- α-Al2O3 (space group R-3c), Ca on Al's site next to interstitial Cu, charge +1, spin 1/2, about C1 symmetry, nucleus: Al with 6 O at 1.81 to 2.01 Å and 1 Cu at 2.23 Å, 2.23 Å from the atom with the most spin: r2SCAN on HSE06 geometries (remark: the isotropic part lacks core polarization) ²⁷Al Fermi contact coupling A_iso -5.91 MHz, b(²⁷Al) = (A_∥ − A_iso)/2 0.84 MHz
- wurtzite AlN (space group P63mc), Hf on Al's site next to a vacancy of Al, charge 0, spin 1, about Cs symmetry, nucleus: Al with 4 N at 1.87 to 1.89 Å, 1.89 Å from the atom with the most spin, mean of 2 alike: PBEsol on HSE06 geometries (remark: the isotropic part lacks core polarization) ²⁷Al Fermi contact coupling A_iso -10.8 MHz, b(²⁷Al) = (A_∥ − A_iso)/2 0.55 MHz